First-principles data

- Sn4Te3S (space group R-3m): r2SCAN+rVV10 ΔH$_f$ -0.30 eV/atom
- Pd$_8$P$_2$S (space group C2/m, No. 12): DFT (r2SCAN) ΔH$_f$ -0.37 eV/atom
- holmium manganese germanide (HoMn₆Ge₆) (space group No. 191): DFT (r2SCAN) ΔH$_f$ -0.29 eV/atom
- Al$_4$GaCuSe$_8$ (space group P$\bar{4}$2m, No. 111): DFT (r2SCAN) ΔH$_f$ -0.87 eV/atom